* reaction [Cu(NH₃)₅]²⁺ + NH₃ ⇌ [Cu(NH₃)₆]²⁺ in aqueous solution: r2SCAN-D4/SMD//B3LYP-D4 with no outer waters (remark: the same calculation in ωB97M-V/SMD missed its lab check; the method's mean absolute error on like measurements is 8.8 log units) log10 K_assoc at T = 25 °C -2.4
* reaction CH₃N(CH₃)CH₂CHN(CH₃)CH₃* + O* → CH₃N(CH₃)CH₂CN(CH₃)CH₃* + OH* on the Ni(111) surface: harmonic transition-state theory on r2SCAN+rVV10//rev-vdW-DF2 (remark: the same calculation in rev-vdW-DF2 missed its lab check on barriers) base-10 logarithm of the per-site forward rate constant in s⁻¹ at 200 °C and unit coverages 2.9, base-10 logarithm of the per-site forward rate constant in s⁻¹ at 300 °C and unit coverages 4.7, base-10 logarithm of the per-site forward rate constant in s⁻¹ at 400 °C and unit coverages 6.1, log10 of the reverse rate constant in s⁻¹ at 300 °C, per site at unit coverages 1.6
* 4H-SiC (No. 186), Ni interstitial defect (Niᵢ), 4H polytype, neutral, averaged over directions: HSE06 (partly with r2SCAN force constants) + T-matrix and Boltzmann transport (remark: the same calculation in r2SCAN missed its lab check; from a small supercell, whose images affect the defect strongly) defect density threshold for 10% suppression of κ_ph at room temperature 2e+18 per cm³, defect density threshold for 50% suppression of κ_ph at room temperature 6.5e+19 per cm³
* clean TiN (100) facet, bis(ethylbenzene)molybdenum adsorbed on a full inhibitor layer of pyridine (bound by pyridine → C5H4N* + ½ H2; 4.5 per nm²), 1.78 nm² cell, gas at 10 Pa: transition-state theory on r2SCAN+rVV10 (remark: not checked against measurements; a structure isn't fully relaxed; its electronic state is in doubt; with estimated vibrations) log10 of the equilibrium fractional coverage by the intact molecule at 250 °C, ignoring reactions -8.7
* baddeleyite-type HfO₂, Rh dopant on a Hf site (Rh_Hf), net spin 1 μB at charge -2 and 0 μB at charge -3, in a metastable form at charge -3: r2SCAN + one-dimensional multiphonon theory with HSE06 coupling (remark: a lower electronic state was found; one vibration describes it poorly; depends on where the coupling is taken; such values missed their lab check badly, and real capture can be far faster) direct non-radiative multiphonon capture cross-section for electrons at room temperature, defect initially in charge state -2 1.6e-22 cm²
* cleavage of the Mg(CF₃)–Cl bond in gas-phase Mg(CF₃)Cl: ωB97M-V//ωB97X-D3(BJ) (remark: not checked against measurements) bond dissociation energy D_0 4.79 eV
* bare Cu(111), MoCl5 adsorbed on a full inhibitor layer of ethanol (bound by EtOH → C2H5O* + ½ H2; 4.7 per nm²), less one molecule per cell,, 1.48 nm² cell: rev-vdW-DF2//r2SCAN+rVV10 (remark: not checked against measurements; the inhibitors move aside, over an unknown barrier) molecular E_ads, negative for exothermic adsorption -2.66 eV
* Al₂O₃ on the cation-terminated (001) face of In₀.₅Ga₀.₅As, Al atom (bonded to 4 O at 1.73 to 1.96 Å; 2.2 Å from the defect's centre; 1.7 Å into the amorphous Al2O3 from the interface) at an O vacancy (charge +2; 3.3 Å into the amorphous Al2O3 from the interface) in a stack: HSE06 ΔSCF (remark: atoms' shifts narrowly missed their lab check; one small model of the interface; the alloy is an ordered stand-in; the frozen core made Al's shifts 12% off in test molecules) defect-induced shift in the Al 2p binding energy of the same atom 0.99 eV
* hexagonal Ru (No. 194), free-standing (112̄0) nanofilm (thickness 0.41 nm), 3 atomic layers, 300 K, current along [0001]: RPBE on rescaled r2SCAN geometries (remark: not checked against measurements; functionals differ widely on its moments) ballistic conductance normalised to width 6.14 G₀/nm, ballistic conductance per unit cross-sectional area 1.16 ×10¹⁵ S/m², (G_bal/A)/(G_bal/A)_bulk 0.703, conductivity relative to bulk at the same constant relaxation time 0.409
* α-quartz SiO2 (P3221), interstitial F, charge 0, spin 1/2, about C1 symmetry, nucleus: O with 2 Si at 1.60 to 1.62 Å, 2.57 Å from the atom with the most spin: DFT-HSE06 ¹⁷O A-tensor eigenvalue of smallest magnitude -5.38 MHz, oxygen-17 hyperfine interaction tensor eigenvalue with the middle absolute value -5.54 MHz, principal component of A(¹⁷O) with the largest absolute value -24.1 MHz, core-polarization contribution to the ¹⁷O isotropic hyperfine coupling constant 4.75 MHz
* gas-phase reaction ZrEt3 → ZrEt2 + Et: PBE0-D3(BJ) (remark: not checked against measurements; a ground state's spin is unsure) bond-breaking enthalpy at 298 K 257.5 kJ/mol, reaction entropy at 298 K and 1 bar 146 J/(mol K)
* clean amorphous InGaZnO₄ surface, Cl atom (bonded to Cl, and to Zn of the surface) of intact adsorbed Cl2, coverage 0.86 per nm²: r2SCAN ΔSCF on r2SCAN+rVV10 geometries (remark: not checked against measurements; one small patch, and a learned potential made the glass; partly dissociated, with a bond stretched by over 18%; at best metastable, as a reacted form is lower) Cl 2p3/2 CLS vs. Cl-bonded Cl in gas-phase Cl₂ -3.33 eV, initial-state (IS) contribution to the Cl 2p3/2 core-electron binding energy (CEBE) shift from Cl bound to another Cl atom in gaseous Cl₂ -0.73 eV, ΔBE_final-state(Cl 2p3/2) relative to Cl bonded to Cl in Cl₂(g) -2.60 eV
* (100)-oriented freestanding β-Ga₂O₃ (C2/m) film 6 cation layers thick, indexed on a 12.2 × 3.0 × 5.8 Å cell, 2×1 cell, with 4 H2O taken up on each face per 35 Å² cell: r2SCAN+rVV10 (remark: not checked against measurements) ⟨d_bond⟩ in cation layer 1 from the surface (both faces averaged) 1.922 Å, ⟨d_bond⟩ in cation layer 2 from the surface (both faces averaged) 1.931 Å, ⟨d_bond⟩ in cation layer 3 from the surface (both faces averaged) 1.929 Å
* bcc Mo symmetric tilt Σ9 (114)/[11̄0] GB with Si solute, substituting on the most compressed Mo site, one solute atom per 0.84 nm²: DFT-r2SCAN (remark: this method missed its lab check) E_seg relative to a substitutional site in bulk Mo (negative if bound) -1.32 eV
* amorphous In-Ga-Zn-O (In:Ga:Zn = 10:1:1), In atom (with a share of the trapped electrons; neighbours O at 2.16, 2.19, 2.22, 2.25 and 2.43 Å; nearest metal In at 3.01 Å; 2.09 Å from the defect) at an O vacancy (charge 0; the missing O was bonded to 3 In; nearest metals In at 1.4 Å, In at 2.1 Å, In at 2.2 Å, In at 3.2 Å and In at 3.6 Å): HSE06 ΔSCF on r2SCAN geometries (remark: not checked against measurements; a learned potential made the glass) ΔBE(In 3d) relative to the In mean in the defect-free film -0.10 eV
* the gas-phase dissociative ionization e⁻ + NEt3 → CH3CH2N(CH2)CH2CH3 + CH3⁺ + 2 e⁻, parent molecule: triethylamine: B2GP-PLYP-D3(BJ)//ωB97X-D3(BJ) (remark: this method's mean absolute error is over its lab check's limit) thermodynamic threshold (T = 0 K) 13.03 eV
* H-covered Si(111), reaction SiHCl(g) + H* → SiH2Cl* (insertion in a surface bond) at a surface Si atom, 1.15 nm² cell: r2SCAN+rVV10 (remark: not checked against measurements) barrier height ΔE‡ referenced to the adsorbed reactant state 0.01 eV, E_TS relative to the separated reactants -0.76 eV, reverse activation barrier E_a,r 1.80 eV
* the reaction CH3CO* + O* → CH2CO* + OH* on Ir(211): harmonic transition-state theory on RPBE//rev-vdW-DF2 (remark: the barrier may be too low, as DFT didn't follow the whole path) base-10 logarithm of the per-site forward rate constant in s⁻¹ at 200 °C and unit coverages -8.4, base-10 logarithm of the per-site forward rate constant in s⁻¹ at 300 °C and unit coverages -4.9, base-10 logarithm of the per-site forward rate constant in s⁻¹ at 400 °C and unit coverages -2.5, log10 of the reverse rate constant in s⁻¹ at 300 °C, per site at unit coverages -1.9
* Si–O bond scission in aqueous Si(OH)₃-OSiH₃, a molecular model of SiO₂, by H2O with the aid of HF, 3 further explicit waters, etchant at 1 mol/L, associative path: ωB97M-V/SMD//B3LYP-D4 (remark: this method missed its lab check) activation free energy at 25 °C (largest rise from the reactants or any earlier minimum) 86.9 kJ/mol, base-10 logarithm of the per-bond Eyring rate in s⁻¹ at 25 °C and an etchant concentration of 1 mol L⁻¹ -2.4, log_10 of the per-bond second-order Eyring rate constant (M⁻¹ s⁻¹) at 25 °C in the dilute limit -2.4
* gas-phase reaction CH3C(CH2)CCH → CH2C(CH2)CCH + H: r2SCAN-D4//PBE0-D3(BJ) (remark: not checked against measurements) 298 K enthalpy of reaction 348.5 kJ/mol
* polar orthorhombic (Pca21) ZrO2 with La on 6.25% of the cation sites, Ti on 3.12% of the cation sites and compensating vacancies on 1.56% of the O sites, stress-free, one quasi-random Zr29La2TiO63 cell, single domain, axis 1 the long one and 3 along the polarization as counted from fluorite: DFT-r2SCAN (remark: not checked against measurements) 33 component of the piezoelectric strain tensor d -2.4 pm/V, 31 component of the piezoelectric strain tensor d -6.8 pm/V, 32 component of the piezoelectric strain tensor d -3.4 pm/V, 15 component of the piezoelectric strain tensor d -6.7 pm/V, 24 component of the piezoelectric strain tensor d 8.6 pm/V, clamped-film piezoelectric coefficient d33,f along c -5.05 pm/V
* gaseous GeEt2: PBE0-D3(BJ) dipole moment 1.01 D, orbital energy of the HOMO -5.94 eV, calculated E_gap (HOMO-LUMO) 3.78 eV, zero-point correction 336.1 kJ/mol, standard molar entropy at 298 K 374 J/(mol K), harmonic frequency of the mode with the highest IR intensity 3034 1/cm
* gaseous Ru(OMe)2⁻, quartet, anion of: dimethoxoruthenium: ωB97X-D3(BJ) vibrational zero-point energy 2.191 eV
* the reaction Me-amd* → CH3CNCH3* + CH3N* on Al/Sc-terminated Al3Sc(111), Me-amd: N,N'-dimethylacetamidinate: RPBE//rev-vdW-DF2 (remark: not checked against measurements) reaction energy for separately adsorbed reactants and products -1.03 eV